tetragonal LaCuTi2O6 (space group P4/mmm) / MACE-MPA-0 (machine-learned potential) / formation energy from the elements: -2.78 eV/atom
rhombohedral In3AlPSb3 (space group R3m) / DFT-PBEsol / formation energy from the elements: -0.01 eV/atom
orthorhombic HfWSi4 (space group Amm2) / SCAN / formation energy from the elements: -0.13 eV/atom
tetragonal Ta2N (space group I41/amd) / DFT (LDA) / formation energy from the elements: -1.12 eV/atom; vs experimental value: Ta2N (hexagonal): formation enthalpy = -272.4 kJ/mol (298 K)